DFT results

| Compound | Symmetry | System | Functional | Remark | Result |
|---|---|---|---|---|---|
| 4H-SiC | P63mc | N on C's site next to interstitial N, on the quasi-cubic site of C, net spin 1 μB at charge +1 and 0 μB at charge 0, in a metastable form at charge 0 | HISS | it has rearranged away from the named sites; such values missed their lab check | free-to-bound emission linewidth at 0 K (electron capture in charge state +1) 0.34 eV |
| monoclinic HfO2 | P21/c | Si on Hf's site next to a vacancy of O, on the O site with 3 Hf neighbours at a mean 2.08 Å, net spin 0 μB at charge -2 and 1 μB at charge -3, in a metastable form at charge -3 | DFT (r2SCAN) | a lower electronic state was found; it has rearranged away from the named sites; one charge is never the lowest (negative U); the host also self-traps holes; such values missed their lab check | full width at half maximum of the emission band at 0 K for hole capture at charge -3 0.45 eV |
| wurtzite AlN | #186 | (Va_N + Si_Al) complex, spin-polarized, total moment 0 μB at charge state 0 and 1 μB at charge state -1 | DFT (r2SCAN) | such values missed their lab check | full width at half maximum of the emission band at 0 K for hole capture at charge -1 0.53 eV |
| diamond cubic Si | - | (Mn_i + Au_Si) complex, spin-polarized, total moment 3 μB at charge state +1 and 4 μB at charge state 0 | hybrid DFT (HSE06) | may be a broken-symmetry spin state; such values missed their lab check | free-to-bound emission linewidth at 0 K (electron capture in charge state +1) 0.10 eV; full width at half maximum of the emission band at 0 K for hole capture at charge 0 0.10 eV |
| alpha-Al2O3 | #167 | (Va_O + Y_Al) complex, total magnetic moment 0 μB for q = +2 and 1 μB for q = +1, metastable configuration at q = +1 | DFT (r2SCAN) | such values missed their lab check | free-to-bound emission linewidth at 0 K (electron capture in charge state +2) 0.74 eV; full width at half maximum of the emission band at 0 K for hole capture at charge +1 0.74 eV |
| wurtzite ZnO | #186 | Te_O, spin-polarized, total moment 1 μB at charge state +1 and 0 μB at charge state 0 | DD-r²SCAN | such values missed their lab check | free-to-bound emission linewidth at 0 K (electron capture in charge state +1) 0.38 eV; full width at half maximum of the emission band at 0 K for hole capture at charge 0 0.35 eV |
| monoclinic ZrO2 | #14 | Pt_Zr, total magnetic moment 1 μB for q = -1 and 0 μB for q = -2, metastable configuration at q = -1 | hybrid DFT (HSE06) | one charge is never the lowest (negative U); such values missed their lab check | free-to-bound emission linewidth at 0 K (electron capture in charge state -1) 0.50 eV |
| monoclinic Ga2O3 | - | (Va_Ga + Ca_Ga) complex, Ga sites: CN = 4 to O, d_avg = 1.84 Å, and CN = 6 to O, d_avg = 2.00 Å, M = 2 μB (q = 0), 1 μB (q = -1) | DFT (r2SCAN) | the same atoms are lower as another defect; the spin is unsure; such values missed their lab check | free-to-bound emission linewidth at 0 K (electron capture in charge state 0) 0.50 eV |
| cubic GaAs | - | W_Ga, spin-polarized, total moment 2 μB at charge state +1 and 1 μB at charge state 0 | DD-r²SCAN | the spin is unsure; such values missed their lab check | free-to-bound emission linewidth at 0 K (electron capture in charge state +1) 0.09 eV; full width at half maximum of the emission band at 0 K for hole capture at charge 0 0.09 eV |
| ordered Hf0.5Zr0.5O2 | #7 | (Va_O + La_Zr) complex, O site, 1 Hf + 2 Zr neighbours at a mean 2.11 Å, net moment 0 μB at charge -1 and 1 μB at charge -2 | DFT (r2SCAN) | one charge is never the lowest (negative U); the host also self-traps holes; such values missed their lab check | full width at half maximum of the emission band at 0 K for hole capture at charge -2 0.47 eV |
| rutile (TiO2) | - | Ir_Ti, spin-polarized, total moment 2 μB at charge state +1 and 1 μB at charge state 0 | DD-r²SCAN | depends on the cell's size; such values missed their lab check | free-to-bound emission linewidth at 0 K (electron capture in charge state +1) 0.44 eV |